First-principles data

Q: What does PBE0@PBE give for the (100) face of Ba<sub>4</sub>In<sub>2</sub>S<sub>5</sub>Te<sub>2</sub> [#127] (8.5 Å film)?
A: The calculated minimum direct energy gap is 3.701 eV.

Q: What does DFT-PBE give for the (11-20) surface of 2H-ScCuO2 [P63/mmc] (8.0 Å film)?
A: The ionisation energy is 4.13 eV.